First-principles data

trigonal SnKIO<sub>6</sub> in P312, trigonal; r²SCAN shifted to the HSE06 gap; ordinary-ray index of refraction at a wavelength of 589 nm 1.77; c-axis refractive index at 589 nm 1.70
rhombohedral MnSrTl<sub>2</sub>Cl<sub>6</sub> in R-3, rhombohedral; r²SCAN+U+rVV10 shifted to the HSE06 gap; ordinary-ray index of refraction at a wavelength of 589 nm 1.91; c-axis refractive index at 589 nm 1.88
monoclinic Cd<sub>2</sub>PbRb<sub>2</sub>Se<sub>4</sub> in C2/m, monoclinic; r²SCAN+rVV10 shifted to the HSE06 gap; RI at 589 nm (close to the ab-plane normal) 2.66; real part of the refractive index at 589 nm with the electric field 5° off the a axis 2.68; refractive index for 589 nm light polarised parallel to the b-axis 2.72
tetragonal EuNaRb<sub>2</sub>F<sub>6</sub> in I4/m, tetragonal; r²SCAN shifted to the HSE06 gap; ordinary-ray index of refraction at a wavelength of 589 nm 1.41; c-axis refractive index at 589 nm 1.40